Simulation summary

Crystal, Space group, System, Method, Remark, Result
O₆Pb₂TiZr(010) surface, "Amm2, #38", 4.0-Å-thick slab, LDA, -, electron affinity χ 3.59 eV
Cr, -, "slab model of the (001) surface, about 10 Å thick, with nickel in place of the outermost chromium", PBEsol, doubtful, electron work function 4.76 eV
zinc-blende CHf(110) surface, -, 10.7-Å-thick slab, PBE, -, ionization potential (IP) 3.19 eV
Ga5AlP6, C222, "Si substituting for P (next to 4 Ga), 1 in 12", PET-OMAD-S (machine-learned potential), -, ΔE_sub 1.62 eV
NbO₄Ti, "I4̄m2, #119", -, HSE03, -, highest spin moment of any atom 0.492 μ_B
HfN₆Ti₃Zr₂, "P1, #1", "neutral V(Zr) (site 2 of 2), 36-atom cell, μi = μi(pure element)", r²SCAN, -, E_f 2.34 eV
P₂SiZn(112̄0) surface, "R3m, #160", 5.7-Å-thick slab, PET-OMat-S (machine-learned potential), -, surface formation energy 0.64 J m-2
AlGaN2, P-4m2, "(100) surface, 4.7 Å film", r²SCAN, -, mean nearest-neighbour distance 1.843 Å; film thickness t from the outermost nuclear positions 3.194 Å; minimum interatomic distance 1.786 Å
C₂SiZr(112̄0) surface, "R3m, #160", 6.6-Å-thick slab, PBEsol, -, surface formation energy 1.54 J m-2
PbCl2-type S₂Th(001) surface, -, 4.3-Å-thick slab, PET-MAD-S 1.6 (machine-learned potential), -, surface formation energy 0.31 J m-2
LiNiO₂(100) surface, "C2/m, #12", 7.2-Å-thick slab, PBE, -, magnetic moment 0.25 μB per atom
Ta2W2CN3, Imm2, "(100) surface, 7.3 Å film", PBEsol, -, electron work function 4.65 eV
Cu₂HfS₄Zn, "I4̄, #82", "Co(Cu) (site 1 of 2), sublattice concentration 1/8", PBEsol, -, net spin magnetic moment per cell 2 μ_B; highest spin moment of any atom 1.611 μ_B
Al₂Ga₃Sb₅, "Imm2, #44", -, PBE, doubtful: the gap is so narrow that the bands may be inverted, reciprocal of the direction-averaged inverse hole effective mass 0.053 mₑ
BaLa₂O₆Zr(001) surface, "P2₁/c, #14", 6.0-Å-thick slab, HSE06@PBE, -, electron affinity χ 1.63 eV
CdO₂Zn(112̄0) surface, "P3m1, #156", 10.1-Å-thick slab, MACE-MPA-0 (machine-learned potential), -, surface formation energy 0.58 J m-2
CsBr, I4/mmm, "Te substituting for Br, under -1.5% of biaxial strain in the (001) plane, 1 in 16", PBE, -, ΔE_sub 3.21 eV
GeSeSn₂Te₂(112̄0) surface, "P3m1, #156", 4.3-Å-thick slab, PBEsol, -, surface formation energy 0.27 J m-2
Zr2InC MAX phase, P63/mmc, "B substituting for C, 1 in 8", PBEsol, -, "near-Fermi-level density of states (DOS, window half-width ≈ 0.4 eV) 0.380 states/eV per atom"
MgO₂Zn(112̄0) surface, "R3̄m, #166", 9.1-Å-thick slab, CHGNet 0.3.0+D3(BJ) (machine-learned potential), -, surface formation energy 1.91 J m-2
BaCaF₄(112̄0) surface, "R3̄m, #166", 6.3-Å-thick slab, HSE06@PBE, -, ionization potential (IP) 8.04 eV
NbSe₂Te₂W, "P3m1, #156", "neutral Te(Se) (next to 3 Nb), 24-atom cell, μi = μi(pure element)", PET-OMat-S (machine-learned potential), doubtful: it includes the strain energy of another functional's geometry, E_f 0.96 eV
Cd₅S₃Se₂(100) surface, "I4̄m2, #119", 4.2-Å-thick slab, LDA, -, ionization potential (IP) 6.05 eV
Ge₂Sn, "P3m1, #156", -, LDA, -, "near-Fermi-level density of states (DOS, window half-width ≈ 0.4 eV) 0.090 states/eV per atom"